We ran r²SCAN+rVV10 with HSE06 band edges on CdBr2(0001) [4H polytype] on MnPS3(001) and found that its valence offset (film less substrate) is -1.14 eV and its conduction offset (film less substrate) is -0.243 eV.